compound & case & theory & remark & Arrhenius activation energy at 250 °C, relative to the adsorbed state [eV] & log10(k/s⁻¹) from the adsorbed state at 250 °C & base-10 logarithm of the reverse rate coefficient in s⁻¹ at 250 °C & base-10 logarithm of the reactive sticking coefficient, 250 °C \\
\hline
amorphous SiO$_2$ functionalized with 4.1 Si-CH$_3$ groups per square nanometer & reaction Hf(MeCp)2Me(OMe) → Hf(MeCp)2(OMe)* + Me* (opening one of the surface's Si-O bonds; Hf(MeCp)2Me(OMe) = methoxo(methyl)bis(methylcyclopentadienyl)hafnium), A = 1.45 nm², P = 10 Pa & transition-state theory on ωB97M-V//r2SCAN+rVV10 & r2SCAN+rVV10 missed its lab check on sticking probabilities; a lower path may exist; may include the release of crowding strain; one patch of a glass that a learned potential made; the slab may have a lower form & 1.99 & -8.6 & -10.1 & -20.0 \\
clean Ru(0001) & reaction HfCp(NMe2)3 → C11H22HfN3* + H* (by C-H scission; HfCp(NMe2)3 = (cyclopentadienyl)tris(dimethylamido)hafnium) at a full inhibitor layer of trichloro(propyl)silane (bound by Si(nPr)Cl3 → SiC3H7Cl* + 2 Cl*; 1.3 per nm²), A = 1.57 nm², P = 10 Pa & transition-state theory on optB88-vdW//r2SCAN+rVV10 & not checked against measurements; the inhibitors move aside, over an unknown barrier; with estimated vibrations & 1.15 & 2.0 & 8.0 & 0.0 \\